{"formula": "non-crystalline sp² BN", "case": "one N2 molecule, bottleneck aperture in one simulation box, ringed by 9 B and 9 N atoms, centered 2.13 Å from the closest atom of the empty glass, 2.48 Å N-to-N closest contact", "xc": "r2SCAN+rVV10", "remark": "the glass is a bond-switching model; for the intact gas, which may also react with the glass", "length of the diffusive jump over the energy barrier [Å]": 6.0, "largest net atomic displacement in the glass network on barrier crossing [Å]": 0.3, "ΔE‡ for that one hop from the shallower to the deeper site (coarser settings) [eV]": 0.82, "Em of that single hop from its lower-energy site (coarser settings) [eV]": 1.18}